{"compound": "fluorite-type nickel disilicide", "method": "GFN1-xTB (tight binding)", "bulk modulus K [GPa]": 98}
{"compound": "CoFe5MnNi", "space_group": "P4/mmm, tetragonal", "method": "MEAM (force field)", "bulk modulus K [GPa]": 174}
{"compound": "C2GeSi", "space_group": "P4/mmm, tetragonal", "method": "GFN1-xTB (tight binding)", "bulk modulus K [GPa]": 205}
{"compound": "BiNbTe4", "space_group": "Pmn21", "method": "PET-OMAD-S (machine-learned potential)", "bulk modulus K [GPa]": 30}
{"compound": "L12 Ag3Au", "method": "EAM (force field)", "bulk modulus K [GPa]": 113}
{"compound": "HfZr2TiSi4", "space_group": "Pm", "method": "PBEsol", "bulk modulus K [GPa]": 154}
{"compound": "beta-silicon carbide", "method": "r²SCAN", "bulk modulus K [GPa]": 227, "expt.": "bulk modulus 224 GPa (β (cubic))"}
{"compound": "Pb4SnS2Te3", "space_group": "R-3m", "method": "PBEsol", "bulk modulus K [GPa]": 51}